Computed values

crystal & space group & method & O 2p PDOS per atom integrated over occupied states & occupied O 2p band center relative to the valence band maximum [eV] \\
\hline
K2Hf(PO4)2 & P-3, no. 147 & r2SCAN meta-GGA & 5.1 & -2.36 \\